Calculated properties

We ran r2SCAN on Pt2CuAs [Fm-3m] and found that its density is 14.92 g/cm³, its mean distance to the nearest neighbour is 2.673 Å, its lattice constant a is 6.174 Å and its mean distance from the Pt site to its 8 nearest neighbours is 2.673 Å. When Cu2CaTe2 [P-3m1] is calculated with HSE06, the density is 5.815 g/cm³, the mean distance to the nearest neighbour is 2.756 Å, the lattice constant a is 4.385 Å, the lattice constant c is 7.243 Å and the mean distance from the Ca site to its 12 nearest neighbours is 3.421 Å. We ran r2SCAN on InLiNa2BrCl5 [P1] and found that its density is 2.731 g/cm³, its mean distance to the nearest neighbour is 2.583 Å, its lattice constant a is 6.654 Å, its lattice constant b is 6.664 Å, its lattice constant c is 7.611 Å and its mean distance from Br to its 4 nearest neighbours is 2.826 Å. We ran r2SCAN on TlSrO6I [P312] and found that its density is 6.196 g/cm³, its mean distance to the nearest neighbour is 2.005 Å, its lattice constant a is 5.529 Å, its lattice constant c is 5.212 Å and its mean distance from the Sr site to its 6 nearest neighbours is 2.548 Å. We ran r2SCAN on Al3Ga2Sc [P-4m2] and found that its density is 4.078 g/cm³, its mean distance to the nearest neighbour is 2.615 Å, its lattice constant a is 4.066 Å, its lattice constant c is 6.537 Å and its mean distance from the Sc site to its 12 nearest neighbours is 2.862 Å. We ran r2SCAN on L12 Fe3Pt [Pm-3m] (+2.4% biaxial strain in the (110) plane) and found that its density is 11.36 g/cm³, its mean distance to the nearest neighbour is 2.550 Å, its shortest distance from Pt to its first shell of neighbours is 2.550 Å, its longest distance from Pt to its first shell of neighbours is 2.711 Å and its strain normal to the (110) plane is -3.714 %. When AuMgBi [R-3m] is calculated with PBEsol, the density is 9.713 g/cm³, the mean distance to the nearest neighbour is 2.754 Å, the lattice constant a is 4.675 Å, the lattice constant c is 23.32 Å and the mean distance from the Au site to its 10 nearest neighbours is 3.190 Å. When NbW2C2Si [Cm] is calculated with PBEsol, the density is 11.57 g/cm³, the mean distance to the nearest neighbour is 2.207 Å, the lattice constant a is 8.255 Å, the lattice constant b is 2.960 Å, the lattice constant c is 6.104 Å and the β of the conventional cell is 99.23 °. When Be4TeSe3 [Amm2] is calculated with r2SCAN, the density is 4.289 g/cm³, the mean distance to the nearest neighbour is 2.254 Å, the lattice constant a is 3.757 Å, the lattice constant b is 8.957 Å, the lattice constant c is 9.216 Å and the mean distance from the Te site to its 4 nearest neighbours is 2.396 Å. When Ga4ScN5 [I4/m] is calculated with HSE06, the density is 6.691 g/cm³, the mean distance to the nearest neighbour is 2.054 Å, the lattice constant a is 6.701 Å, the lattice constant c is 4.353 Å and the mean distance from the Ga site to its 6 nearest neighbours is 2.127 Å. When Sn3Ba4GeO12 [P1] is calculated with r2SCAN, the density is 5.339 g/cm³, the mean distance to the nearest neighbour is 2.049 Å, the lattice constant a is 4.213 Å, the lattice constant b is 6.197 Å, the lattice constant c is 13.94 Å and the mean distance from Ge to its 4 nearest neighbours is 1.785 Å. When Ag3VTe4 [P-43m] (-1% biaxial strain in the (110) plane) is calculated with HSE06, the density is 5.420 g/cm³, the mean distance to the nearest neighbour is 2.635 Å, the shortest distance from Ag to its first shell of neighbours is 2.731 Å, the longest distance from Ag to its first shell of neighbours is 2.740 Å and the strain normal to the (110) plane is 0.957 %. When GaAu2Hf [P4/mmm] is calculated with r2SCAN, the density is 14.75 g/cm³, the mean distance to the nearest neighbour is 2.852 Å, the lattice constant a is 3.190 Å, the lattice constant c is 7.103 Å and the mean distance from the Ga site to its 12 nearest neighbours is 2.951 Å. When AuBa2As [R3m] is calculated with r2SCAN, the density is 5.944 g/cm³, the mean distance to the nearest neighbour is 3.299 Å, the lattice constant a is 4.711 Å, the lattice constant c is 23.83 Å and the shortest distance from Au to another atom is 3.493 Å. We ran r2SCAN on TiZr2NbN4 [Pmm2] and found that its density is 7.080 g/cm³, its mean distance to the nearest neighbour is 2.195 Å, its lattice constant a is 3.151 Å, its lattice constant b is 4.475 Å, its lattice constant c is 6.307 Å and its mean distance from the Nb site to its 6 nearest neighbours is 2.229 Å. We ran r2SCAN on SnIn2Ni3 [R32] and found that its density is 8.443 g/cm³, its mean distance to the nearest neighbour is 2.551 Å, its lattice constant a is 6.871 Å, its lattice constant c is 15.14 Å, its mean distance from Sn to its 6 nearest neighbours is 2.593 Å and its mean distance from In to its 6 nearest neighbours is 2.626 Å.